Calculated properties

At the r2SCAN+rVV10 level, K3BiP2S8 (P2_12_12_1) shows a C11 of 39.9 GPa, a C12 of 8.5 GPa, a C13 of 8.2 GPa, a C22 of 35.9 GPa, a C23 of 13.6 GPa and a C33 of 39.4 GPa. At the DFT-r2SCAN level, La4Ag2S (C2/m) shows a C44 of 19.4 GPa, a C55 of 19.8 GPa, a C66 of 21.9 GPa, a C15 of 1.3 GPa, a C25 of 0.2 GPa and a C35 of -0.2 GPa. At the DFT-r2SCAN level, ScHf3N4 (Pm-3m) shows a C11 of 571 GPa, a C12 of 117 GPa and a C44 of 159 GPa. At the DFT-r2SCAN level, SrZnIrO5 (C2/c) (remark: elastically unstable) shows a C11 of 146 GPa, a C12 of 69.6 GPa, a C13 of 66.1 GPa, a C22 of 211 GPa, a C23 of 79.2 GPa and a C33 of 219 GPa. At the r2SCAN+rVV10 level, Cs4Au6S5 (P31m) shows a C11 of 29.0 GPa, a C12 of 14.0 GPa, a C13 of 14.1 GPa, a C33 of 18.6 GPa, a C44 of 10.9 GPa and a C15 of 4.0 GPa. At the DFT-r2SCAN level, CoIr3 (C2/m) shows a C44 of 228 GPa, a C55 of 176 GPa, a C66 of 171 GPa, a C15 of 10.2 GPa, a C25 of 26.1 GPa and a C35 of -59.9 GPa. According to DFT-r2SCAN, CsCo2S2 (I4/mmm) has a C11 of 104 GPa, a C12 of 17.4 GPa, a C13 of 31.9 GPa, a C33 of 75.5 GPa, a C44 of 29.2 GPa and a C66 of 28.5 GPa. According to DFT-r2SCAN, Y2CoSi (Amm2) has a C44 of 42.2 GPa, a C55 of 48.1 GPa and a C66 of 62.7 GPa. At the DFT-r2SCAN level, Tl2BeF4 (Pnma) shows a C11 of 50.5 GPa, a C12 of 32.1 GPa, a C13 of 30.9 GPa, a C22 of 53.4 GPa, a C23 of 24.7 GPa and a C33 of 32.4 GPa. At the DFT-r2SCAN level, La8In3 (C2/m) shows a C44 of 31.9 GPa, a C55 of 18.9 GPa, a C66 of 25.9 GPa, a C15 of 0.3 GPa, a C25 of -3.2 GPa and a C35 of -0.5 GPa. According to DFT-r2SCAN, Ca2Rh2Zn (C2/c) has a C46 of 5.2 GPa. According to r2SCAN+rVV10, C20H20MnN2O8 (P-1) has a C11 of 29.3 GPa, a C12 of 12.4 GPa, a C13 of 16.0 GPa, a C22 of 24.5 GPa, a C23 of 22.8 GPa and a C33 of 69.3 GPa. According to DFT-r2SCAN, LaYNi2Ge2 (P-3m1) has a C11 of 166 GPa, a C12 of 88.9 GPa, a C13 of 76.3 GPa, a C33 of 102 GPa, a C44 of 42.6 GPa and a C14 of 6.4 GPa. At the r2SCAN+rVV10 level, InSe (C2/m) shows a C44 of 5.6 GPa, a C55 of 18.5 GPa, a C66 of 11.9 GPa, a C15 of 7.4 GPa, a C25 of 3.1 GPa and a C35 of 3.2 GPa. At the DFT-r2SCAN level, Sc4CoRu (P4/mmm) shows a C11 of 193 GPa, a C12 of 34.1 GPa, a C13 of 46.9 GPa, a C33 of 108 GPa, a C44 of 44.5 GPa and a C66 of 39.1 GPa. At the DFT-r2SCAN level, SrAg3Al (Cmcm) (remark: elastically unstable) shows a C11 of 74.9 GPa, a C12 of 55.2 GPa, a C13 of 45.3 GPa, a C22 of 106 GPa, a C23 of 44.2 GPa and a C33 of 90.1 GPa.